r2SCAN predicts that Ir (fcc) sigma-9 (114)[11̄0] symmetric tilt boundary containing Cu (one solute atom per 1.25 nm²) (remark: this method missed its lab check) has a segregation energy at the most stable site, relative to a substitutional site in bulk Ir (negative = favorable segregation) of -0.46 eV.